DFT results

[PET-OMAD-S (machine-learned potential)] PdIrLa2 [Fm-3m, No. 225], (110) slab, 7.6 Å film: surface energy per unit area = 0.87 J m⁻²
[optPBE-vdW] CuPbF4 [C2/m, No. 12], (100) slab, 11.7 Å film: maximum local spin moment = 0.680 μ_B
[r2SCAN+rVV10] ZnC [P-3m1, No. 164], neutral C vacancy defect, 36-atom cell, C-rich (remark: doubtful): formation energy E_f = 6.54 eV
[N12] ZnCu2IrSc4 [R-3m, No. 166]: near-Fermi-level density of states (DOS, window half-width ≈ 0.2 eV) = 0.715 states/eV per atom